Relaxed structures from a DFT study of S on C's site next to S on C's site in C (Fd-3m)

They can include metastable forms, forms that only their symmetry keeps from distorting, and reference structures, such as a clean host or a free molecule. Many lattices were held, and may come from another functional. Learned potentials proposed many of the starting structures, and made any amorphous part.

A supercell with the defect (94 C and 2 S atoms, charge +1, net moment 1 μB), relaxed in r2SCAN:
96
Lattice="-7.1196 3.5598 3.5598 -7.1196 -5.3397 1.7799 0 1.7799 8.8994" pbc="T T T"
C -4.001 -2.211 1.348
C -2.216 -0.47 1.342
C -3.118 -1.334 2.234
C -4.895 0.419 2.235
C -1.347 0.443 2.223
C -6.686 -4.873 2.26
C -4.902 -3.06 2.279
C -7.573 -3.997 3.129
C -5.783 -2.198 3.14
C -4.004 -0.454 3.129
C -7.563 -0.445 3.114
C -5.785 1.326 3.142
C -2.224 1.336 3.121
C -10.234 -3.111 4.006
C -6.68 -3.108 4.011
C -8.458 -1.335 4.005
C -4.9 -1.327 4.013
C -6.675 0.431 4.014
C -3.117 0.445 4.006
C -8.466 2.218 4.031
C -4.898 2.232 4.018
C -11.117 -2.199 4.937
C -7.563 -2.225 4.893
C -4.004 -2.21 4.885
C -5.78 -0.453 4.886
C -9.337 -0.442 4.897
C -2.221 -0.445 4.895
C -7.562 1.327 4.895
C -3.999 1.329 4.889
C -5.787 3.117 4.901
C -8.456 -3.116 5.779
C -10.22 -1.327 5.805
C -6.675 -1.326 5.771
C -3.117 -1.334 5.785
C -8.454 0.445 5.785
C -4.896 0.419 5.759
C -1.332 0.448 5.789
C -6.679 2.211 5.772
C -3.106 2.217 5.77
C -5.778 1.281 6.62
C -7.565 -4.008 6.673
C -9.333 -2.223 6.676
C -5.784 -2.198 6.665
C -3.999 -0.451 6.668
C -11.12 -0.431 6.687
C -7.561 -0.445 6.666
C -9.345 1.335 6.674
C -2.22 1.333 6.673
C -7.579 3.107 6.654
C -6.768 -2.994 7.523
C -4.884 2.128 7.468
C -6.682 3.979 7.522
C -12.012 -1.337 7.559
C -8.464 -1.31 7.558
C -4.898 -1.323 7.571
C -6.678 0.432 7.551
C -3.107 0.43 7.558
C -10.237 0.453 7.565
C -8.462 2.222 7.562
C -5.826 2.918 8.256
C -11.113 -2.246 8.419
C -12.901 -0.451 8.441
C -9.333 -0.438 8.428
C -7.578 1.316 8.446
C -3.995 1.301 8.433
C -7.598 -2.174 8.467
C -5.787 -0.439 8.456
C -0.48 1.348 8.507
C -8.463 -3.11 9.35
C -10.2 -1.348 9.292
C -8.465 0.443 9.343
C -4.893 0.44 9.343
C -12.014 0.454 9.317
C -6.681 2.184 9.319
C -3.082 2.174 9.332
C -6.685 -1.301 9.367
C -11.029 -0.404 10.111
C -9.336 -2.229 10.229
C -7.573 -0.43 10.241
C -9.343 1.341 10.234
C -5.781 1.323 10.228
C -7.566 3.114 10.232
C -5.796 -2.128 10.331
C -3.911 2.995 10.276
S -12.067 -1.42 11.039
C -8.46 -1.333 11.126
C -10.233 0.446 11.126
C -6.68 0.451 11.131
C -8.456 2.219 11.125
C -6.77 3.964 11.248
C -9.348 -0.448 12.01
C -11.118 1.376 12.04
C -9.334 3.117 12.016
S -12.852 -0.36 12.1
C -10.221 2.244 12.913
C -11.973 0.642 13.103

A supercell with the defect (94 C and 2 S atoms, charge +1, net moment 1 μB), relaxed in HSE06:
96
Lattice="-7.1196 3.5598 3.5598 -7.1196 -5.3397 1.7799 0 1.7799 8.8994" pbc="T T T"
C -4.001 -2.211 1.348
C -2.216 -0.469 1.341
C -3.118 -1.334 2.233
C -4.895 0.419 2.235
C -1.347 0.443 2.223
C -6.686 -4.873 2.26
C -4.901 -3.059 2.281
C -7.574 -3.997 3.13
C -5.784 -2.198 3.141
C -4.005 -0.453 3.129
C -7.563 -0.445 3.114
C -5.785 1.326 3.141
C -2.225 1.336 3.12
C -10.235 -3.11 4.006
C -6.68 -3.108 4.011
C -8.458 -1.335 4.005
C -4.899 -1.326 4.013
C -6.675 0.431 4.014
C -3.117 0.445 4.006
C -8.465 2.218 4.031
C -4.898 2.232 4.018
C -11.117 -2.198 4.937
C -7.563 -2.225 4.894
C -4.004 -2.211 4.885
C -5.78 -0.453 4.886
C -9.337 -0.442 4.898
C -2.221 -0.445 4.895
C -7.562 1.327 4.894
C -4 1.329 4.889
C -5.787 3.118 4.901
C -8.455 -3.116 5.779
C -10.219 -1.327 5.805
C -6.675 -1.326 5.771
C -3.116 -1.335 5.785
C -8.454 0.445 5.786
C -4.896 0.418 5.758
C -1.331 0.448 5.788
C -6.679 2.212 5.772
C -3.106 2.217 5.77
C -5.779 1.28 6.619
C -7.564 -4.009 6.674
C -9.332 -2.223 6.677
C -5.784 -2.199 6.665
C -4 -0.451 6.668
C -11.12 -0.431 6.687
C -7.561 -0.446 6.666
C -9.345 1.335 6.674
C -2.22 1.333 6.673
C -7.58 3.107 6.654
C -6.766 -2.996 7.524
C -4.882 2.126 7.466
C -6.682 3.978 7.523
C -12.012 -1.337 7.559
C -8.463 -1.31 7.558
C -4.898 -1.323 7.572
C -6.678 0.432 7.551
C -3.106 0.43 7.557
C -10.237 0.453 7.565
C -8.462 2.222 7.562
C -5.828 2.914 8.252
C -11.113 -2.247 8.419
C -12.901 -0.452 8.442
C -9.334 -0.438 8.429
C -7.579 1.315 8.446
C -3.995 1.301 8.432
C -7.598 -2.174 8.469
C -5.787 -0.439 8.457
C -0.48 1.349 8.506
C -8.463 -3.11 9.35
C -10.2 -1.349 9.293
C -8.466 0.443 9.343
C -4.892 0.439 9.342
C -12.014 0.454 9.318
C -6.681 2.184 9.318
C -3.082 2.174 9.33
C -6.685 -1.301 9.367
C -11.031 -0.405 10.112
C -9.336 -2.229 10.229
C -7.574 -0.429 10.242
C -9.344 1.341 10.235
C -5.781 1.324 10.227
C -7.564 3.114 10.231
C -5.798 -2.125 10.333
C -3.913 2.996 10.275
S -12.073 -1.424 11.034
C -8.46 -1.333 11.126
C -10.235 0.446 11.127
C -6.68 0.451 11.131
C -8.455 2.22 11.124
C -6.768 3.965 11.246
C -9.348 -0.447 12.011
C -11.118 1.376 12.04
C -9.333 3.117 12.016
S -12.846 -0.356 12.104
C -10.22 2.245 12.913
C -11.971 0.646 13.107

A supercell with the defect (94 C and 2 S atoms, charge +1, net moment 1 μB), relaxed in PBEsol:
96
Lattice="-7.1196 3.5598 3.5598 -7.1196 -5.3397 1.7799 0 1.7799 8.8994" pbc="T T T"
C -4.001 -2.21 1.349
C -2.217 -0.468 1.341
C -3.118 -1.333 2.234
C -4.897 0.42 2.235
C -1.349 0.444 2.222
C -6.686 -4.871 2.261
C -4.9 -3.055 2.284
C -7.575 -3.996 3.13
C -5.784 -2.196 3.143
C -4.004 -0.453 3.129
C -7.563 -0.445 3.115
C -5.784 1.326 3.141
C -2.225 1.336 3.12
C -10.238 -3.108 4.005
C -6.68 -3.108 4.011
C -8.459 -1.335 4.005
C -4.9 -1.326 4.014
C -6.676 0.431 4.014
C -3.117 0.445 4.006
C -8.465 2.219 4.03
C -4.898 2.233 4.018
C -11.115 -2.196 4.94
C -7.563 -2.225 4.894
C -4.004 -2.21 4.886
C -5.78 -0.454 4.886
C -9.336 -0.441 4.898
C -2.221 -0.445 4.894
C -7.563 1.327 4.894
C -3.999 1.329 4.888
C -5.788 3.118 4.901
C -8.454 -3.116 5.779
C -10.217 -1.325 5.808
C -6.675 -1.327 5.77
C -3.116 -1.335 5.785
C -8.454 0.446 5.786
C -4.896 0.416 5.757
C -1.33 0.447 5.788
C -6.68 2.211 5.771
C -3.105 2.216 5.769
C -5.78 1.276 6.615
C -7.561 -4.012 6.674
C -9.33 -2.223 6.678
C -5.782 -2.2 6.665
C -3.999 -0.451 6.668
C -11.119 -0.43 6.689
C -7.561 -0.447 6.666
C -9.345 1.335 6.674
C -2.218 1.333 6.672
C -7.582 3.105 6.651
C -6.764 -2.998 7.521
C -4.881 2.12 7.46
C -6.684 3.976 7.519
C -12.012 -1.337 7.559
C -8.462 -1.311 7.559
C -4.898 -1.323 7.572
C -6.679 0.43 7.55
C -3.105 0.429 7.557
C -10.237 0.453 7.566
C -8.463 2.221 7.561
C -5.838 2.9 8.238
C -11.113 -2.248 8.418
C -12.901 -0.452 8.441
C -9.334 -0.439 8.429
C -7.581 1.313 8.445
C -3.995 1.301 8.431
C -7.596 -2.176 8.47
C -5.787 -0.439 8.457
C -0.478 1.351 8.505
C -8.462 -3.111 9.349
C -10.201 -1.35 9.294
C -8.467 0.442 9.343
C -4.893 0.44 9.342
C -12.015 0.454 9.318
C -6.683 2.181 9.317
C -3.084 2.176 9.329
C -6.685 -1.3 9.368
C -11.032 -0.402 10.113
C -9.337 -2.228 10.23
C -7.574 -0.429 10.242
C -9.345 1.34 10.234
C -5.781 1.324 10.227
C -7.562 3.115 10.229
C -5.798 -2.12 10.339
C -3.915 2.998 10.278
S -12.086 -1.438 11.019
C -8.461 -1.333 11.127
C -10.237 0.445 11.13
C -6.68 0.452 11.131
C -8.455 2.22 11.124
C -6.767 3.962 11.246
C -9.349 -0.447 12.011
C -11.116 1.379 12.042
C -9.332 3.118 12.016
S -12.833 -0.342 12.119
C -10.218 2.247 12.914
C -11.961 0.66 13.121

A supercell with the defect (94 C and 2 S atoms, charge +1, net moment 1 μB), relaxed in RPBE:
96
Lattice="-7.1196 3.5598 3.5598 -7.1196 -5.3397 1.7799 0 1.7799 8.8994" pbc="T T T"
C -4.001 -2.21 1.349
C -2.217 -0.468 1.341
C -3.118 -1.333 2.234
C -4.897 0.42 2.235
C -1.349 0.444 2.222
C -6.686 -4.872 2.261
C -4.9 -3.056 2.284
C -7.575 -3.996 3.13
C -5.784 -2.196 3.143
C -4.004 -0.453 3.129
C -7.563 -0.445 3.114
C -5.784 1.326 3.141
C -2.225 1.336 3.12
C -10.237 -3.108 4.005
C -6.68 -3.108 4.011
C -8.459 -1.335 4.005
C -4.9 -1.326 4.014
C -6.676 0.431 4.014
C -3.116 0.445 4.006
C -8.465 2.219 4.03
C -4.898 2.232 4.018
C -11.115 -2.197 4.94
C -7.563 -2.225 4.894
C -4.004 -2.21 4.886
C -5.78 -0.454 4.886
C -9.337 -0.441 4.898
C -2.221 -0.445 4.894
C -7.562 1.327 4.894
C -3.999 1.329 4.889
C -5.787 3.118 4.9
C -8.454 -3.116 5.779
C -10.217 -1.326 5.808
C -6.675 -1.327 5.77
C -3.116 -1.334 5.785
C -8.454 0.446 5.786
C -4.896 0.416 5.757
C -1.33 0.447 5.788
C -6.68 2.211 5.771
C -3.105 2.216 5.77
C -5.779 1.276 6.616
C -7.562 -4.011 6.674
C -9.331 -2.223 6.677
C -5.783 -2.199 6.665
C -3.999 -0.451 6.668
C -11.12 -0.431 6.688
C -7.561 -0.446 6.666
C -9.345 1.335 6.674
C -2.218 1.333 6.672
C -7.582 3.106 6.652
C -6.765 -2.997 7.521
C -4.881 2.122 7.461
C -6.684 3.977 7.52
C -12.012 -1.337 7.559
C -8.463 -1.311 7.559
C -4.898 -1.323 7.572
C -6.679 0.43 7.551
C -3.105 0.43 7.557
C -10.237 0.453 7.566
C -8.463 2.221 7.561
C -5.836 2.902 8.24
C -11.113 -2.247 8.419
C -12.901 -0.452 8.442
C -9.334 -0.439 8.429
C -7.581 1.313 8.445
C -3.995 1.301 8.431
C -7.596 -2.176 8.469
C -5.787 -0.439 8.457
C -0.478 1.35 8.505
C -8.462 -3.111 9.349
C -10.201 -1.35 9.294
C -8.467 0.442 9.343
C -4.892 0.44 9.342
C -12.015 0.454 9.318
C -6.683 2.181 9.317
C -3.083 2.176 9.33
C -6.685 -1.301 9.368
C -11.032 -0.402 10.113
C -9.337 -2.228 10.23
C -7.574 -0.429 10.242
C -9.344 1.341 10.235
C -5.781 1.324 10.227
C -7.562 3.115 10.229
C -5.798 -2.121 10.338
C -3.915 2.998 10.278
S -12.084 -1.435 11.022
C -8.461 -1.333 11.127
C -10.237 0.445 11.129
C -6.68 0.452 11.131
C -8.455 2.22 11.124
C -6.767 3.963 11.246
C -9.349 -0.447 12.011
C -11.116 1.379 12.041
C -9.332 3.118 12.015
S -12.835 -0.344 12.116
C -10.218 2.247 12.914
C -11.963 0.658 13.119
